First-principles data

Compound & Space group & System & Theory & Specific surface energy [J/m^2] \\
\hline
Ni₂Ge₃O₈ & C2/m & (100) facet, 9.4 Å thin film & rigid-ion Morse (force field) & 0.93 \\
GaAl4As4Sb & I-4m2 & (100) surface, 6.1 Å film & HSE06 & 0.77 \\